First-principles data

formula  space group  case  functional  result  observed
Ag1 Nb1 S4 Si1  P4122  -  r2SCAN+rVV10  mass per unit volume 4.47 g/cm^3; decomposition energy ΔEd (compound minus competing phases) 259 meV/atom; cohesive energy per atom 4.47 eV/atom; electronic density of states at the Fermi level N(EF) 0.09 per eV per atom  -
CoMoF7  P21/c  -  r2SCAN+U+rVV10  mass per unit volume 3.95 g/cm^3; decomposition energy ΔEd (compound minus competing phases) 32 meV/atom  -
Ba1 Hf2 N4 Sr1  P21/m  -  DFT-r2SCAN  mass per unit volume 7.68 g/cm^3; decomposition energy ΔEd (compound minus competing phases) 0 meV/atom; cohesive energy per atom 6.06 eV/atom  -
Br1 I2 Zr1  C2/m  -  r2SCAN+D4  mass per unit volume 4.88 g/cm^3; decomposition energy ΔEd (compound minus competing phases) 50 meV/atom  -
Co1 In1 O3  P31c  without spin polarization  r2SCAN+U  mass per unit volume 6.97 g/cm^3  -
Al1 Ge3 N5  Cc  -  DFT-r2SCAN  mass per unit volume 4.46 g/cm^3; decomposition energy ΔEd (compound minus competing phases) 222 meV/atom; cohesive energy per atom 4.62 eV/atom  -
Ge1 Pt4  I4/mmm  -  DFT-r2SCAN  mass per unit volume 17.60 g/cm^3; decomposition energy ΔEd (compound minus competing phases) 2 meV/atom; cohesive energy per atom 5.57 eV/atom; electronic density of states at the Fermi level N(EF) 0.80 per eV per atom  -
Ba1 Fe2 O4  R-3m  -  r2SCAN+U  mass per unit volume 4.78 g/cm^3; decomposition energy ΔEd (compound minus competing phases) 106 meV/atom  Ba1 Fe2 O4 (hexagonal, P63/mmc): density = 4.78 g/cm³ (298 K, X-ray)
Ga1 I6 Re1  P-1  -  r2SCAN+rVV10  mass per unit volume 5.17 g/cm^3; decomposition energy ΔEd (compound minus competing phases) 24 meV/atom; cohesive energy per atom 2.75 eV/atom  -
Mo1 N3 Sc2  P63/mmc  -  DFT-r2SCAN  mass per unit volume 5.91 g/cm^3; decomposition energy ΔEd (compound minus competing phases) 75 meV/atom; cohesive energy per atom 6.23 eV/atom; electronic density of states at the Fermi level N(EF) 0.38 per eV per atom  -
Cr2 Sc1 Zn1  P4mm  -  DFT-r2SCAN  mass per unit volume 5.63 g/cm^3; decomposition energy ΔEd (compound minus competing phases) 95 meV/atom; cohesive energy per atom 3.23 eV/atom; electronic density of states at the Fermi level N(EF) 0.41 per eV per atom  -
Se2 W1  P31m  -  r2SCAN+rVV10  mass per unit volume 8.82 g/cm^3; cohesive energy per atom 5.06 eV/atom  Se2 W1 (P63/mmc): cohesive energy = 5.13 eV per atom (heats of formation); Se2 W1 (hexagonal, P63/mmc): density = 9 g/cm³
B1 Fe1 Se3  Cc  -  r2SCAN+rVV10  mass per unit volume 5.23 g/cm^3; decomposition energy ΔEd (compound minus competing phases) 100 meV/atom; cohesive energy per atom 4.07 eV/atom  -
ZnScO  R-3m  -  DFT-r2SCAN  mass per unit volume 4.65 g/cm^3; decomposition energy ΔEd (compound minus competing phases) 229 meV/atom; cohesive energy per atom 4.85 eV/atom; electronic density of states at the Fermi level N(EF) 0.26 per eV per atom  -
L12 CrPt3  -  -  DFT-r2SCAN  mass per unit volume 17.85 g/cm^3; cohesive energy per atom 5.47 eV/atom; electronic density of states at the Fermi level N(EF) 1.25 per eV per atom  -
HfNb2O7  P-1  -  r2SCAN+rVV10  mass per unit volume 7.86 g/cm^3; decomposition energy ΔEd (compound minus competing phases) 8 meV/atom; cohesive energy per atom 7.22 eV/atom  -